Computed values

MoOBr<sub>4</sub>(a) → MoOBr<sub>3</sub>(a) + Br(a) on the Si-terminated (110) face of Mo<sub>3</sub>Si / rev-vdW-DF2 / length of the breaking Mo-Br bond in the transition state: 3.43 Å / ν‡ (magnitude of the imaginary frequency, fixed slab): 42 cm^-1 / net Bader charge on the adsorbate in the activated complex: -2.09 e / zero-point energy contribution to the forward activation barrier: 0.00 eV
gas-phase ion-pair formation e⁻ + Si(tBu)F2 → SiF2⁻ + tBu⁺ + e⁻ / r2SCAN-D4//ωB97X-D3(BJ) (remark: not checked against measurements) / 0 K thermochemical threshold energy: 7.75 eV
amorphous phase of In-Ga-Zn-O with 3:2:1 cation stoichiometry, In atom (bonded to 5 O; 3.66 Å from the defect) at an O vacancy holding one H (charge -1; as H on metal; the missing O was bonded to 3 In and 1 Ga; nearest metals Ga at 1.6 Å, In at 1.7 Å, In at 2.3 Å, In at 2.5 Å and Ga at 3.7 Å) / DFT (r2SCAN) (remark: not checked against measurements; a learned potential made the glass; it may ionize in a larger cell; metals trap two of the electrons, and in HSE06 such forms are almost never as stable as charge +1; without the cell's charged background, about 0.2 eV higher per unit of positive charge; with the core hole its sign may differ) / initial-state ΔBE(In 1s) vs. the In mean in the defect-free film: 0.13 eV / In 1s binding energy shift without final-state effects, relative to the same atom in the absence of the defect: -0.09 eV
Zn/Sb co-substituted anatase TiO<sub>2</sub> with 1 Zn and 2 Sb on the Ti sublattice per 8 f.u., lowest-energy config. found, stress = 0, SG P2, ideal anatase axes, a ≤ b, single domain, const. strain, T = 0 K / r2SCAN+rVV10 with PBEsol's Born charges and ε∞ (remark: this method missed its lab check) / ΔD/(ε<sub>0</sub> ΔE) along b between E = ±1 MV/cm: 30.2 / induced polarization along b at 1 MV/cm (stiffer sense): 2.57 μC/cm² / stored energy density at 1 MV/cm along the b axis for the stiffer field polarity: 1.28 J/cm³ / b-axis polarization induced by a 1 MV/cm field of the softer polarity: 2.59 μC/cm² / energy-storage density W at E = 1 MV/cm (E ∥ b, softer polarity): 1.28 J/cm³
organosilicate glass (SiCOH) with CH3/Si = 1/3 (Si<sub>30</sub>C<sub>10</sub>O<sub>55</sub>H<sub>30</sub> model), one triplet O2 molecule, most stable location in one simulation box, center-to-nearest-atom distance in undisturbed glass: 2.71 Å, shortest contact: O···H 2.76 Å / r2SCAN+rVV10 (remark: not checked against measurements; the glass is a bond-switching model; the search can miss sites where the gas takes an electron or reacts) / E<sub>sol</sub> (vs. free gas, < 0 if bound): -0.26 eV / ΔZPE of dissolution: 0.02 eV
gaseous InMe2(StBu) / PBE0-D3(BJ) / In-C bond distance, center to ligand: 2.151 Å / In-S bond distance, center to ligand: 2.398 Å / IAO charge on the central In: 0.86 e / atoms-in-molecules (AIM) charge of the central In atom: 1.23 e
amorphous Al<sub>2</sub>O<sub>3</sub> surface with an OH density of 7.2 nm⁻², reaction O-H* + HfCl4 → O-HfCl3* + HCl at a full inhibitor layer of aniline (bound by aniline + OH* → C6H6N* + H2O; 4.5 per nm²), less one molecule per cell,, simulation cell cross-section 1.11 nm² / HSE06-D3(BJ)//r2SCAN+rVV10 (remark: not checked against measurements; one patch of a glass that a learned potential made; the slab has a lower form) / ΔE, separated reactants → separated products: -0.97 eV
aluminium nitride, germanium–silicon complex (GeAl–SiAl), Cs geometry, charge q = 0 / RPBE at r2SCAN's lattice / interatomic distance d_Si–N from the defect Si, averaged over 2 adjacent N atoms: 1.743 Å
C54-titanium disilicide, v<sub>Ti</sub>-mediated Pt<sub>Ti</sub> diffusion, path: the lowest for long-range travel along one line / RPBE (remark: not checked against measurements) / diffusion energy barrier: 4.10 eV
Mg-Hf codoped zincblende AlN with 16.7% and 16.7% of the cations replaced, respectively, zero pressure, one Al<sub>32</sub>Mg<sub>8</sub>Hf<sub>8</sub>N<sub>48</sub> SQS / DFT (LDA) (remark: not checked against measurements) / ΔE relative to wurtzite: 55.6 meV per formula unit
gallium zinc oxide (amorphous, 1 Ga per 1 Zn), Zn atom (neighbours O at 1.90, 1.95, 2.02 and 2.02 Å; nearest metal Ga at 2.81 Å; 2.21 Å from the defect) at an O vacancy (charge +2; the missing O was bonded to 1 Ga and 2 Zn; nearest metals Ga at 1.8 Å, Zn at 2.1 Å, Zn at 2.2 Å, Ga at 3.2 Å and Zn at 3.5 Å) / HSE06 on r2SCAN geometries (remark: such values missed their lab check; a learned potential made the glass) / C_Q(⁶⁷Zn): -16.2 MHz / asymmetry parameter η of the electric field gradient tensor: 0.83
polar orthorhombic (Pca21) HfO2 with Ce on 6.25% of the cation sites, (111) film at -3% biaxial strain, one quasi-random Hf30Ce2O64 cell, uniform polarization reversal with the polar and spacer layers swapping roles / DFT-PBEsol (remark: not checked against measurements) / ferroelectric switching energy barrier: 26.5 meV per formula unit / energy of the switched state relative to the initial state, with the dopant sites unchanged: 0.0 meV per formula unit / half the switched polarization along c: 55.4 μC/cm²
SiN:H (amorphous, H content 20 at.%, model Si<sub>44</sub>N<sub>62</sub>H<sub>26</sub>), one CH4 molecule, lowest-energy site in one cell, centered 2.1 Å from the nearest atom of the pristine glass, shortest H–H contact 1.76 Å / rev-vdW-DF2 on r2SCAN+rVV10 geometries (remark: not checked against measurements; the glass is a bond-switching model) / E<sub>sol</sub> (vs. free gas, < 0 if bound): 0.39 eV
perovskite compound BaZrO<sub>3</sub>, (001) layer biaxially strained by -2%, I4/mcm space group / DFT-PBEsol (remark: not checked against measurements) / lowest Γ-point optical phonon frequency (20-atom cell, no LO-TO splitting): 83 cm^-1 / maximum optical phonon frequency at Γ (20-atom cell, LO–TO splitting neglected): 806 cm^-1
PtAl in P213, free-standing 1.18 nm diameter [111] nanowire, 64 atoms per repeat, as Al32Pt32 / PBEsol on rescaled r2SCAN geometries / density of states at the Fermi level: 0.442 states/(eV atom)
CsCl-type MgAg, (110) single crystal, in-plane transport perpendicular to [001], fully diffuse surface scattering (p = 0) / r2SCAN + a Boltzmann size-effect model (remark: not checked against measurements; its bulk resistivity comes from a calculation that missed its lab check) / thin-film resistivity at 295 K and 5 nm thickness: 11.1 uOhm cm / thin-film resistivity at 295 K and 10 nm thickness: 7.92 uOhm cm / thin-film resistivity at 295 K and 20 nm thickness: 5.92 uOhm cm
gas-phase reaction GaH3(CO) → GaH3 + CO / a collision-limit estimate on ωB97M-V//PBE0-D3(BJ) (remark: not checked against measurements; at the collision or kT/h limit) / upper limit of log10 k∞ (k∞ in s⁻¹) at 200 °C: 13.0 / upper limit of log10 k∞ (k∞ in s⁻¹) at 300 °C: 13.1 / upper limit of log10 k∞ (k∞ in s⁻¹) at 400 °C: 13.1
amorphous phase of In-Ga-Zn-O with 1:1:2 cation stoichiometry, In atom (neighbours O at 2.04, 2.09, 2.12, 2.14 and 2.31 Å; nearest metal Zn at 2.92 Å; 4.61 Å from the defect) at an O vacancy (charge +1; the missing O was bonded to 2 Ga and 1 Zn; nearest metals Ga at 1.7 Å, Ga at 2.2 Å, Ga at 3.1 Å, Zn at 3.3 Å and Zn at 3.4 Å) / HSE06 on r2SCAN geometries (remark: not checked against measurements; a learned potential made the glass; this method's Ga and In couplings were 30 to 70% too small in two measured radicals; the isotropic part lacks core polarization; this form is never the stable one in HSE06) / isotropic ¹¹⁵In HFCC: 162 MHz / ¹¹⁵In A-tensor principal value (smallest by absolute value): 159 MHz / middle eigenvalue of the In-115 hyperfine matrix (ordered by magnitude): 160 MHz / A<sub>max</sub>(¹¹⁵In) (hyperfine principal value of largest magnitude): 168 MHz
H + Y system (two neutral atoms in free space), lowest electronic state found, relative to the separated-atom limit / scalar-relativistic MP2 (remark: not checked against measurements) / interatomic potential at 0.05 Å: 7493.3 eV / interatomic potential at 0.07 Å: 4695.6 eV / interatomic potential at 0.1 Å: 2757.0 eV / interatomic potential at 0.125 Å: 1920.0 eV / interatomic potential at 0.15 Å: 1396.0 eV / interatomic potential at 0.2 Å: 808.2 eV
t-HfO<sub>2</sub> (space group P42/nmc) co-doped with 6.25% Gd and 3.12% Ti on cation sites plus 1.56% compensating V_O per O site, zero pressure, one Hf<sub>29</sub>Gd<sub>2</sub>TiO<sub>63</sub> SQS / hybrid DFT (HSE06) (remark: not checked against measurements; the tetragonal cell is distorted, and is tetragonal only on average) / shortest cell edge in the pseudocubic setting: 5.089 Å / length of the middle pseudocubic axis: 5.093 Å / longest edge of the pseudocubic cell: 5.180 Å
S + V system (two neutral atoms in free space), collision: head-on, energy: CM frame, electronic state: lowest found / scalar-relativistic r2SCAN (remark: not checked against measurements; r2SCAN's free V atom has a configuration that isn't the lowest in CCSD(T)) / r<sub>min</sub> at 1 eV: 1.557 Å / r<sub>min</sub> at 3 eV: 1.503 Å / r<sub>min</sub> at 10 eV: 1.371 Å / r<sub>min</sub> at 30 eV: 1.172 Å / r<sub>min</sub> at 100 eV: 0.914 Å
adlayer of Cp on Si-terminated ZrSi2(021) (axes c < a < b), cell cross-section 1.53 nm^2 / rev-vdW-DF2 / electron work function at a surface coverage of 0.7 nm⁻²: 4.60 eV / adsorbate Bader charge, averaged over the adlayer, at 0.7 adsorbates/nm²: -0.63 e / electron work function at a surface coverage of 1.3 nm⁻²: 4.33 eV / adsorbate Bader charge, averaged over the adlayer, at 1.3 adsorbates/nm²: -0.65 e / electron work function at a surface coverage of 2.0 nm⁻²: 4.11 eV / adsorbate Bader charge, averaged over the adlayer, at 2.0 adsorbates/nm²: -0.64 e
few-layer WS<sub>2</sub> (N = 4, stacking order AbA BcB CbC AcA), stacking sequence read from the bottom up, capital letters denote anions / DFT (LDA) (remark: not checked against measurements) / avg. ESP at layer 2 atoms minus avg. ESP at layer 1 atoms (bottom-up numbering): -66.7 mV / avg. ESP at layer 3 atoms minus avg. ESP at layer 2 atoms (bottom-up numbering): 0.0 mV / avg. ESP at layer 4 atoms minus avg. ESP at layer 3 atoms (bottom-up numbering): 66.7 mV
interstitial O at the coincidence interface of IrAl(110) with Ta-terminated WC-type TaN(0001), one solute atom per 1.14 nm², matched at 9:16 surface cells, rotated by 5.9°, TaN strained by -0.4% and -4.2% / DFT (r2SCAN) (remark: not checked against measurements; an idealized interface, with no sites tried inside the TaN) / segregation energy at the most stable site, relative to an interstitial site in bulk IrAl (negative = favourable): -3.63 eV
gaseous SiH2(NHMe2)⁻, doublet, in loosely held pieces, anion of: (dimethylamine)dihydridosilicon / ωB97X-D3(BJ) (remark: the ion is at best metastable) / minimum internuclear distance r<sub>min</sub>(Si–H): 1.541 Å / Si–N separation: 3.672 Å
gaseous Se(vinyl)2⁺, doublet, cation of: divinylselenium / ωB97X-D3(BJ) / distance between the central Se atom and a coordinating C atom: 1.849 Å / bond angle ∠(C–Se–C): 102 °
single Mn atom on free-standing graphene with a six-atom vacancy (one ring removed) whose 6 edge atoms are each terminated by one H / rev-vdW-DF2 on r2SCAN+rVV10 geometries (remark: the same calculation in r2SCAN+rVV10 missed its lab check) / E<sub>ads</sub> at the most favorable site, referenced to the isolated atom, positive for binding: 0.62 eV / energy at the top of the pass-through barrier, relative to the atom far from the sheet: 0.48 eV / energy of the most strongly bound site measured from the adatom state on the pristine sheet: -0.43 eV / energy of the penetration transition state referenced to the adatom on the pristine sheet: 0.67 eV
gas-phase reaction CF3CHO → CF3 + HCO / rev-vdW-DF2//PBE0-D3(BJ) (remark: not checked against measurements) / reaction enthalpy at 298 K: 326.9 kJ mol⁻¹
gas-phase reaction SbH2Ph → SbH + C6H6 / ωB97M(2)//PBE0-D3(BJ) (remark: not checked against measurements) / reaction enthalpy at 298 K: 70.5 kJ mol⁻¹
gaseous In(NMe2), name: (dimethylamido)indium / binary-encounter-Bethe (BEB) theory on Hartree-Fock orbitals with an ωB97M-V threshold (remark: not checked against measurements) / total ionization cross section at an incident electron energy of 8 eV: 0.198 Å² / total ionization cross section at an incident electron energy of 10 eV: 1.11 Å² / total ionization cross section at an incident electron energy of 12 eV: 2.02 Å² / total ionization cross section at an incident electron energy of 15 eV: 3.40 Å² / total ionization cross section at an incident electron energy of 20 eV: 5.95 Å² / total ionization cross section at an incident electron energy of 30 eV: 9.42 Å²
(0001) face of wurtzite-structure ZnO after hydroxylation, carrying 5.6 OH bridges per nm², surface O atom (bonded to 2 H and Zn; donating 2 H bonds to O; 0.6 Å above the adsorbate-free surface's top heavy atom) beside intact adsorbed MoO2Cl2, adsorbate coverage of 0.92 per nm² / PBEsol ΔSCF on r2SCAN+rVV10 geometries (remark: its lab check passed, but had no case like this; the slab has an unscreened polarization field; partly dissociated, with a bond stretched by over 18%; the slab's own field lowers the top's lines by roughly 0.2 eV against the substrate's; a bond of the surface opens) / O 1s binding energy (referenced to the vacuum level of the adsorbate-free surface, calibrated to one measured line): 536.01 eV / O 1s core-level shift with respect to the substrate line: 2.49 eV
elemental ruthenium in P6<sub>3</sub>/mmc, #194, Zn_Ru at the unstable stacking fault along the 1/3[-12-10] slip path on (10-10) / DFT (r2SCAN) / Bader charge of Zn at the site nearest the fault plane: 0.32 e / nearest-neighbor distance of Zn on the site nearest the fault plane: 2.557 Å / QTAIM charge of Zn at a site remote from the fault: 0.31 e / distance between Zn and its closest neighboring atom, far from the fault: 2.664 Å / defect relaxation volume away from the fault, in the bulk-like region: 0.4 Å³